Compound; Space group; Case; Theory; Remark; Isotropic ³¹P hyperfine coupling a [MHz]; Axial ³¹P hyperfine coupling b (A∥ = a + 2b) [MHz]
zinc-blende GaP; -; defect pair of tellurium replacing phosphorus and silicon replacing gallium, charge +1, spin 1/2, about C3v symmetry, nucleus: P with 4 Ga at 2.36 to 2.37 Å, 5.88 Å from the atom with the most spin, mean of 6 alike; PBEsol on HSE06 geometries; "this charge is never the stable one; rough, as it's sensitive to the k-mesh; the isotropic part lacks core polarization; in a test radical the isotropic part was over 25% off the all-electron value"; 21.7; 1.06
beta-SiC; -; defect pair of a vacancy on the carbon sublattice and phosphorus replacing silicon, 3C polytype, charge +2, spin 1/2, about C3v symmetry, nucleus: P with 3 C at 1.82 Å, part of the defect and with the most spin; HSE06; the isotropic part lacks core polarization; 1028; 142
zinc-blende InP; F-43m; O on P's site next to O on P's site, charge +1, spin 1/2, about Cs symmetry, nucleus: P with 4 In at 2.56 to 2.63 Å, 4.46 Å from the atom with the most spin, mean of 2 alike; r2SCAN on HSE06 geometries; "this charge is never the stable one; the isotropic part lacks core polarization"; 38.1; 5.82